Computed values

compound  symmetry  case  method  remark  γ_surf [J m⁻²]
trigonal Co4Ga2O9(10-14)  P-3c1  non-spin-polarized  r2SCAN meta-GGA  -  2.25
orthorhombic Ca3Y2C10(130)  Immm  -  r2SCAN meta-GGA  -  0.78
tetragonal MgAs4(101)  P4_12_12  -  r2SCAN meta-GGA  perhaps lowered by a distortion  0.71
Ni3Si2  P21/m  (102) surface, no spin  r2SCAN meta-GGA  -  1.70
hexagonal YMgSi(11-20)  P6_3/mmc  -  r2SCAN meta-GGA  -  1.11
orthorhombic CuMgHg2GaTe5(010)  C222_1  -  r2SCAN+rVV10  -  0.32
TiNiPd2  Cmcm  (111) surface, no spin  r2SCAN meta-GGA  -  2.14
monoclinic CaBi2O4(001)  C2/m  -  r2SCAN+rVV10  -  0.39
Ni2Be2P  P3m1  (0001) surface, no spin  r2SCAN meta-GGA  -  1.40
triclinic (BF3)(CF4)2(ClO2F)  P1  (111) surface plane  r2SCAN+rVV10  -  0.10
cubic LiTl2CoF6(111)  Fm-3m  -  r2SCAN meta-GGA  may be polar  0.31
CoPN2  Fdd2  (011) surface  r2SCAN meta-GGA  may be polar  0.79
trigonal LiMg6CoTa4O18(0001)  P3  non-spin-polarized  r2SCAN+rVV10  -  1.53
monoclinic SrBiGaTiO6(110)  Pm  -  r2SCAN meta-GGA  -  0.91
TiV2O6  P42/mnm  (110) surface  r2SCAN meta-GGA  -  0.56
orthorhombic LaThGe2MoN7(010)  Cmm2  -  r2SCAN meta-GGA  -  1.73
monoclinic MoReSi2(021)  P2_1  -  r2SCAN meta-GGA  -  2.52
tetragonal BeZnSn2As4(100)  I-4  -  r2SCAN meta-GGA  -  0.82
Heusler Ru2TiAl  Fm-3m  (110) surface  r2SCAN meta-GGA  -  2.45
rhombohedral HfMnNi4Ga2(11-20)  R-3m  -  r2SCAN meta-GGA  -  1.70
Na2Cd3HfO6  Fddd  (103) surface  r2SCAN meta-GGA  -  0.77
cubic Cs2NaP3O6S3(221)  P2_13  -  r2SCAN meta-GGA  perhaps lowered by a distortion  0.22
orthorhombic Ti2Ta2O9(110)  Pmmn  -  r2SCAN meta-GGA  -  0.64
monoclinic ZnN2O2F4(001)  C2/m  -  r2SCAN+rVV10  -  0.34
cubic indium digermanate(211)  -  -  r2SCAN meta-GGA  perhaps lowered by a distortion  1.70
rhombohedral Cu37Ga9Si6(01-12)  R3m  -  r2SCAN meta-GGA  -  1.29
monoclinic Ta8MoGa2Sn(11-2)  C2/c  -  r2SCAN meta-GGA  -  2.23
Y2Sc4SiS5  Cmmm  (100) surface  r2SCAN meta-GGA  -  0.61
monoclinic ordered Mg0.5Zn0.5Se2(102)  P2_1/c  -  r2SCAN+rVV10  -  0.58
GdAlNb2O6  C2/m  (111) surface  r2SCAN meta-GGA  -  1.80
hexagonal CuTaSe2(10-11)  P6_3mc  -  r2SCAN meta-GGA  -  0.69
orthorhombic CsAgCdTe2(110)  Pnma  -  r2SCAN+rVV10  perhaps lowered by a distortion  0.40